RhIn2 (space group I4/mcm, tetragonal) by BEEF-vdW => calculated bandgap energy 0.00 eV
SbNS2F6 (space group C2/m), at 2 GPa by r²SCAN+D3(BJ) (remark: without LO-TO splitting) => highest Γ-point phonon frequency 1564 cm^-1